Simulation summary

ωB97M-V without VV10//ωB97X-D3(BJ) predicts that gaseous AgCl (name: silver monochloride) has a dipole moment of 6.08 D.

optB88-vdW//rev-vdW-DF2 gives the elementary step Al(CH2CHCH2)(CH3)2* → Al(CH3)2* + CH2CHCH2* on NiAl(110) with mixed Al/Ni termination (remark: the same calculation in rev-vdW-DF2 missed its lab check; the saddle has no imaginary mode on a rigid slab) an activation barrier relative to the adsorbed reactant of 0.21 eV and a saddle-point energy with respect to the gaseous reactant of -1.09 eV.

CCSD(T)//PBE0-D3(BJ) gives the gas-phase reaction GeH4 + H2S → GeH3(SH) + H2 (remark: not checked against measurements) an enthalpy of reaction at 298 K of -22.9 kJ mol⁻¹.

r2SCAN ΔSCF on r2SCAN+rVV10 geometries gives a surface O atom (bonded to H, O and Zr; donating an H bond to F; 0.2 Å above the adsorbate-free surface's top heavy atom) beside reacted F2 (split into 2 × F (on Zr)) on hydroxyl-covered monoclinic ZrO2(-111) with a bridging OH density of 4.5 × 10¹⁴ cm⁻² (surface coverage 0.75 nm⁻²) (remark: its lab check passed, but had no case like this; other products may be lower; less sure, as electrons probably drifted into a level that the hole pulls down) an O 1s BE (vs. E_vac of the adsorbate-free surface, one-point calibration to experiment) of 538.55 eV, an O 1s chemical shift referenced to the substrate's own O 1s line of 3.88 eV and a final-state contribution to the O 1s core-level shift relative to the substrate peak of 0.81 eV.

harmonic transition-state theory on optB88-vdW//rev-vdW-DF2 predicts that SiH4(ads) → SiH3(ads) + H(ads) on hexagonal MoSi2(10-11) (Si termination) (remark: the same calculation in rev-vdW-DF2 missed its lab check on barriers; the saddle is mainly another motion than the bond's breaking) has a log10 of the forward rate coefficient in s⁻¹ at 200 °C of 8.6, a log10 of the forward rate coefficient in s⁻¹ at 300 °C of 9.1, a log10 of the forward rate coefficient in s⁻¹ at 400 °C of 9.5, a log10 of the reverse reaction rate per site in s⁻¹ at unit coverages and 300 °C of 3.7 and a log₁₀ of the surface reaction probability per collision from the gas phase at 300 °C of -2.1.

r2SCAN+rVV10 gives Ga-doped polar orthorhombic ZrO2 (Pca2₁) with Ga on 12.5% of cation sites and charge-compensating vacancies on 3.12% of O sites (fully relaxed, one Zr28Ga4O62 SQS, uniform shift-across (SA) switching path through Pbcm, O passing through the cation planes) (remark: the polar phase is strongly distorted; includes an atom's hop to another site) a volume per cation at the transition state of 32.82 Å3 and a computed band-gap energy (at the transition state) of 3.9 eV.

rev-vdW-DF2//r2SCAN+rVV10 predicts that HCl adsorbed on bare α-quartz SiO2(0001), closed by siloxane bridges (coverage 0.70 per nm², intact) (remark: not checked against measurements) has an E_ads (negative for stable adsorption) of -0.19 eV.

rev-vdW-DF2 gives HfCl3 (space group P63/mcm) (remark: has imaginary modes; open d shells are described poorly without a U) a maximum phonon frequency without LO-TO splitting of 321 1/cm, a zero-point vibrational energy of 0.030 eV per atom and a vibrational contribution to the molar entropy at 298 K, per mole of formula units of 148.3 J/(mol K).

r2SCAN + T-matrix and Boltzmann transport gives zirconium on the silicon site (Zr_Si) in 3C-SiC (space group F-43m) (neutral defects at 1e20 cm⁻³) (remark: this method missed its lab check) a mean phonon-defect scattering rate τ⁻¹ at 2 THz from the mass perturbation VM alone of 0.40 ns⁻¹, a mean phonon-defect scattering rate τ⁻¹ at 3 THz from the mass perturbation VM alone of 2.8 ns⁻¹, a mean phonon-defect scattering rate τ⁻¹ at 4 THz from the mass perturbation VM alone of 15 ns⁻¹, a mean phonon-defect scattering rate τ⁻¹ at 6 THz from the mass perturbation VM alone of 290 ns⁻¹, a mean phonon-defect scattering rate τ⁻¹ at 8 THz from the mass perturbation VM alone of 100 ns⁻¹ and a mean phonon-defect scattering rate τ⁻¹ at 12 THz from the mass perturbation VM alone of 55 ns⁻¹.

harmonic transition-state theory on RPBE//rev-vdW-DF2 gives the reaction of adsorbed HCOOH with adsorbed F to give adsorbed HCOO and adsorbed HF on Mo(110) pre-covered with 7.1 F atoms per nm² (surface cell area 1.12 nm²) (remark: the layer rearranges into a higher form than its reference, and a lower one may exist) a log10 of the forward rate constant in site⁻¹ s⁻¹ at 200 °C and unit coverages of 8.5, a log10 of the forward rate constant in site⁻¹ s⁻¹ at 300 °C and unit coverages of 9.2 and a log10 of the forward rate constant in site⁻¹ s⁻¹ at 400 °C and unit coverages of 9.7.

one-shot HSE06 on r2SCAN+rVV10 orbitals and geometries gives a free-standing (100) film of 6 cation layers cut from brookite (Pbca) TiO2 (indexed on a 9.2 × 5.4 × 5.1 Å cell, with 1 H2O taken up on each face per 28 Å² cell) (remark: not checked against measurements; sensitive to the arrangement of H; one-shot gaps come out too wide in this compound; the k-mesh can miss a band edge) an E_vac − E_CBM averaged over both faces of 3.95 eV and a computed band-gap energy (counting any surface states) of 4.2 eV.

HSE06 predicts that boron hopping between interstitial positions in zinc-blende GaP (path: the lowest for long-range travel, charge +1) (remark: not checked against measurements) has a ΔP_min, lowest principal value of the transition-state elastic dipole tensor less the orientational average of the ground-state one (P > 0 for expansion) of -6.2 eV, a second-largest eigenvalue of the migration dipole tensor P_sad − ⟨Pgs⟩, ground state averaged over its orientations, positive sign for dilation of -1.8 eV and a largest eigenvalue of ΔPij = Pij(saddle) − ⟨Pij(ground state)⟩ averaged over orientations (positive for lattice expansion) of 0.0 eV.

PBEsol gives lithium on the indium site (Li_In) in bixbyite In2O3 (space group Ia-3) (-2 charge state, on the C2 indium site) (remark: rough, as an atom is too loosely held to be harmonic) a longitudinal force constant ΦL(Li–O) for the 2 O atoms nearest to Li of 0.4 eV/Å², a Li–O stretching force constant for the 3rd to 4th nearest O atoms of -0.7 eV/Å² and a k_stretch(Li–O) for the 5th–6th nearest O of -0.8 eV/Å².

HSE06-D3(BJ)//r2SCAN+rVV10 gives the reaction Al(acac)2* + F* → Al vacancy + AlF(acac)2(g) at a top Al atom (originally bonded to 4 F and 2 O) on amorphous AlOF (in a rebuilt form of the surface, 1.39 nm² cell) (remark: not checked against measurements; a state may be metastable; one site of one small amorphous model) a desorption energy of the volatile etch product of 4.76 eV.

LDA on r2SCAN+rVV10 geometries gives an (100)-oriented 180° domain boundary in polar orthorhombic HfO2, space group Pca2_1 (biaxially strained by +2% across the polar direction, tetragonal pattern kept, polar layers in register) (remark: not checked against measurements) a domain wall formation energy (DWE) of 232.7 mJ/m² and an energy barrier for collective wall migration by one step (O remains in its cation tetrahedron) of 146.0 mJ/m².

r2SCAN gives an O atom (bonded to 1 In and 3 Zn at 1.92 to 2.14 Å) in amorphous 1:3:6 indium-gallium-zinc oxide (quenched, defect-free, sample ID 3) (remark: such values missed their lab check; a learned potential made the glass) a ¹⁷O C_Q of -1.80 MHz and a ηQ of 0.85.